Simulation summary

Hafnium at the silicon position in beta-Si3N4 (spin state with total moment 1 μB for defect charge -1 and 0 μB for defect charge -2) was studied in HISS + one-dimensional multiphonon theory with HSE06 coupling (remark: such values missed their lab check badly, and real capture can be far faster), where its direct multiphonon capture cross-section at 300 K (electron capture at charge -1) equals 2.7e-17 cm².

Within r²SCAN + one-dimensional multiphonon theory with HSE06 coupling, gold at the hafnium position in monoclinic HfO2 (M_tot = 0 μ_B at q = +1, M_tot = 1 μ_B at q = 0, metastable state at q = 0) (remark: one charge is never the lowest (negative U); the host also self-traps holes; such values missed their lab check badly, and real capture can be far faster) is found to have a direct multiphonon capture cross-section at 300 K (hole capture at charge 0) of 6e-17 cm².